First-principles data

GaMnV (space group I4mm, no. 107) | MACE-MPA-0 (machine-learned potential) | lowest optical phonon at the zone centre (negative if imaginary) 133.0 cm⁻¹
Al₄CoRh₅ (space group P4/mmm, no. 123) | PET-OMat-S (machine-learned potential) | lowest optical phonon at the zone centre (negative if imaginary) 75.10 cm⁻¹
quaternary Heusler CoFeCrGe | PBEsol | lowest optical phonon at the zone centre (negative if imaginary) 231.0 cm⁻¹
Mg3Au2In (space group Pmc21) | PBEsol | lowest optical phonon at the zone centre (negative if imaginary) 40.67 cm⁻¹
AuBaO₂ (space group P6₃/mmc, no. 194) | PBEsol | lowest optical phonon at the zone centre (negative if imaginary) 27.01 cm⁻¹
Cu₈Ge (space group I4/mmm, no. 139) | PET-OMat-S (machine-learned potential) | lowest optical phonon at the zone centre (negative if imaginary) 122.5 cm⁻¹
PtAgCu5Al (space group R3m) | EAM (force field) | lowest optical phonon at the zone centre (negative if imaginary) 70.43 cm⁻¹
Pd₄SrSi₂ (space group P4₂/mnm, no. 136) | PET-OMAD-S (machine-learned potential) | lowest optical phonon at the zone centre (negative if imaginary) 83.32 cm⁻¹
KRbN₄ (space group C2/m, no. 12) | PBEsol | lowest optical phonon at the zone centre (negative if imaginary) 97.04 cm⁻¹
Zn₃Cd₂S₂Te₃ (space group R3m, no. 160) | PBEsol | lowest optical phonon at the zone centre (negative if imaginary) 24.48 cm⁻¹
CsAsH (space group C2/m, no. 12) | PET-OMAD-S (machine-learned potential) | lowest optical phonon at the zone centre (negative if imaginary) 45.15 cm⁻¹
Y2FeGa6 (space group Fm-3m) | PET-OMat-S (machine-learned potential) | lowest optical phonon at the zone centre (negative if imaginary) 88.90 cm⁻¹
TiZrHf₂N₂ (space group Amm2, no. 38) | MACE-MPA-0 (machine-learned potential) | lowest optical phonon at the zone centre (negative if imaginary) 44.13 cm⁻¹
Nb₃ZrCN₃ (space group P3m1, no. 156) | PBEsol | lowest optical phonon at the zone centre (negative if imaginary) 110.7 cm⁻¹
W₆Ti (space group R3̄, no. 148) | EAM (force field) | lowest optical phonon at the zone centre (negative if imaginary) 120.0 cm⁻¹
Pd₂MgSr (space group R3̄m, no. 166) | PET-MAD-S 1.6 (machine-learned potential) | lowest optical phonon at the zone centre (negative if imaginary) 87.48 cm⁻¹
CoCuLuP₂ (space group I4̄m2, no. 119) | PBEsol | lowest optical phonon at the zone centre (negative if imaginary) 128.3 cm⁻¹
MgScCu2Ga2 (space group P-3m1) | PET-OMat-S (machine-learned potential) | lowest optical phonon at the zone centre (negative if imaginary) 66.03 cm⁻¹
CoV₅ (space group Cmmm, no. 65) | PET-OMat-S (machine-learned potential) | lowest optical phonon at the zone centre (negative if imaginary) 145.5 cm⁻¹
Sc4Rh2CoPd (space group R-3m) | PET-OMat-S (machine-learned potential) | lowest optical phonon at the zone centre (negative if imaginary) 100.8 cm⁻¹
Ru₅WSc₄ (space group P4/mmm, no. 123) | SevenNet-l3i5 (machine-learned potential) | lowest optical phonon at the zone centre (negative if imaginary) 42.05 cm⁻¹
Nb6Mo (space group C2/m) | PET-OMAD-S (machine-learned potential) | lowest optical phonon at the zone centre (negative if imaginary) 101.8 cm⁻¹
YScAu2Ga2 (space group P-3m1) | PBEsol | lowest optical phonon at the zone centre (negative if imaginary) 37.29 cm⁻¹
Pd₃Hf₅ (space group P4/mmm, no. 123) | MACE-MPA-0 (machine-learned potential) | lowest optical phonon at the zone centre (negative if imaginary) 46.20 cm⁻¹
La₄Ca₃ (space group I4/mmm, no. 139) | PBEsol | lowest optical phonon at the zone centre (negative if imaginary) 30.35 cm⁻¹
Co₂FeCr (space group I4̄m2, no. 119) | MACE-MPA-0 (machine-learned potential) | lowest optical phonon at the zone centre (negative if imaginary) 122.4 cm⁻¹
RuY₃Ba (space group P6₃/mmc, no. 194) | PBEsol | lowest optical phonon at the zone centre (negative if imaginary) 49.37 cm⁻¹
AgPt₂Mg₆ (space group P3̄m1, no. 164) | PBEsol | lowest optical phonon at the zone centre (negative if imaginary) 40.01 cm⁻¹
Al3PAs2 (space group C2) | MACE-MPA-0 (machine-learned potential) | lowest optical phonon at the zone centre (negative if imaginary) 105.0 cm⁻¹
ZnNaK₂F₆ (space group Fm3̄m, no. 225) | PBEsol | lowest optical phonon at the zone centre (negative if imaginary) -37.87 cm⁻¹
Sn₂AsTe (space group R3̄m, no. 166) | MACE-MPA-0 (machine-learned potential) | lowest optical phonon at the zone centre (negative if imaginary) 36.00 cm⁻¹
AuFr₅Br₄ (space group I4/mmm, no. 139) | PBEsol | lowest optical phonon at the zone centre (negative if imaginary) 10.81 cm⁻¹